Computed values

Within HSE, the lanthanum–aluminum complex (La_Zr–Al_Zr) in m-ZrO2 (charge -1, spin 1/2, about C1 symmetry, nucleus: O with 1 Al at 1.88 Å, 1 O at 2.12 Å, 1 Zr at 2.15 Å and 1 La at 2.50 Å, with the most spin) (remark: this charge is never the stable one) is found to have a p contribution to the site's PAW-sphere spin magnetisation of 0.427 electrons. Yttrium-site silicon (Si_Y) in bixbyite Y2O3 (charge 0, spin 1/2, on the Y site with 6 O at a mean 2.28 Å, about C1 symmetry, nucleus: O with 4 Y at 2.23 to 2.30 Å, 4.26 Å from the atom with the most spin, mean of 2 alike) was studied in HSE (remark: this charge is never the stable one), where its p contribution to the site's PAW-sphere spin magnetisation equals 0.013 electrons.